According to r²SCAN, the complex formed by a lithium-for-gallium substitution and a manganese-for-gallium substitution in hexagonal gallium(III) nitride (charge 0, Cs symmetry, local vibrational mode: the 5th highest of 7, in a phonon gap) (remark: its lab check passed, but had no case like this) has a Δω_harm (⁷Li → ⁶Li at the defect) of 9.3 cm-1 and a ν_harm(¹⁵N) − ν_harm(¹⁴N) for substitution of one N at a distance of 2.00 Å from the defect Li of -3.0 cm-1. At the r²SCAN level, the complex formed by a nitrogen-for-phosphorus substitution and interstitial hydrogen in cubic indium(III) phosphide (F-43m) (charge 0, C3v symmetry, local vibrational mode: the highest of 4, mainly a stretch of N-H) shows a deuterium isotopic shift Δν in the harmonic approximation (D substituted for the defect H) of -822.9 cm-1, a harmonic isotopic frequency ratio ω_H/ω_D (D substituted for the H atom of the defect) of 1.369 and a Δω_harm (¹⁴N → ¹⁵N at the defect N) of -6.7 cm-1. According to r²SCAN, Al on Si's site next to interstitial C in 4H-SiC (P63mc) (4H polytype, charge +3, Cs symmetry, local vibrational mode: the 7th highest of 7 found about its light atoms, shared by the defect's Al and C, in a phonon gap) (remark: its lab check passed, but had no case like this; further local modes may be missing) has a change in harmonic vibrational frequency when carbon-13 replaces one carbon-12 atom 2.12 Å from the defect's aluminum of -8.8 cm-1.